First-principles data

When a B atom (bonded to 3 Cl, and to F of the surface) of intact adsorbed BCl3 on AlN(0001), with three F for every four top Al atoms (coverage 1.00 per nm²) is calculated with PBEsol ΔSCF on r²SCAN+rVV10 geometries (remark: its lab check passed, but had no case like this; the slab has an unscreened polarization field; the slab's own field lowers the top's lines by roughly 0.55 eV against the substrate's; a bond of the surface opens), the binding energy E_b of the boron 1s level with respect to the vacuum level of the surface without adsorbates (calibrated to one measured line) is 200.40 eV.

When a B atom (in BCl2; bonded to 2 Cl, and to 2 O of the surface) of reacted BCl3 (split into BCl2 (on Al and O) and Cl (on Al)) on pristine am-Al2O3 surface (0.90 nm⁻² coverage) is calculated with r²SCAN ΔSCF on r²SCAN+rVV10 geometries (remark: its lab check passed, but had no case like this; one small patch, and a learned potential made the glass; other products may be lower), the binding energy E_b of the boron 1s level with respect to the vacuum level of the surface without adsorbates (calibrated to one measured line) is 199.26 eV.

When a B atom (in BCl2; bonded to 2 Cl, and to 2 O of the surface) of reacted BCl3 (split into BCl2 (on Ga and O) and Cl (on Ga)) on bare β-Ga2O3 (010) surface (0.73 nm⁻² coverage) is calculated with r²SCAN ΔSCF on r²SCAN+rVV10 geometries (remark: its lab check passed, but had no case like this; the surface is metastable, as it has a lower form; other products may be lower), the binding energy E_b of the boron 1s level with respect to the vacuum level of the surface without adsorbates (calibrated to one measured line) is 199.32 eV.